* gallium aluminum arsenide (GaAlAs2), (11-20)-oriented film, approx. thickness: 10 Å, orientation: {110} (parent cubic basis), substitution: Sb for outermost As: PBE electron affinity (EA) 4.21 eV
* magnesium germanium phosphide (I-42d), (110) facet, 6.2 Å slab: PBEsol electron affinity (EA) 4.60 eV
* Sn2Ge2SSe3 (Pm), atomically thin sheet, 2 monolayers: HSE06 (remark: doubtful: the step to a band edge, which was taken from another method's bands, may not hold here) electron affinity (EA) 3.09 eV
* orthorhombic tridymite (SiO2) (C2221), (110) surface, 4.4 Å film: BLYP electron affinity (EA) 2.52 eV [lab value: SiO2 (amorphous): electron affinity 0.9 eV (298 K)]
* beryllium zinc sulfide (BeZn2S3) (P3m1), (11-20) facet, 3.7 Å slab: HSE06@PBE electron affinity (EA) 2.63 eV
* Hg3S2Te (P3m1), (11-20) facet, 8.8 Å slab: SCAN electron affinity (EA) 4.60 eV
* barium selenite (P21/m), (100) facet, 8.9 Å slab: PBEsol (remark: doubtful) electron affinity (EA) 1.05 eV
* Zn2AsI (P3m1), (11-20) facet, 8.3 Å slab: PBE electron affinity (EA) 3.53 eV
* w-boron nitride, (11-20) facet, 3.8 Å slab: HSE06@PBE electron affinity (EA) 3.52 eV [lab value: BN (cubic, F-43m): electron affinity -0.3 eV]
* AlF3, sheet: r2SCAN electron affinity (EA) 1.40 eV
* thortveitite-type scandium disilicate, (110) facet, 15.1 Å slab: LDA electron affinity (EA) 3.40 eV
* ilmenite-type ZnGeO3 (R-3), (11-20) surface, 5.0 Å film: vdW-DF electron affinity (EA) 4.82 eV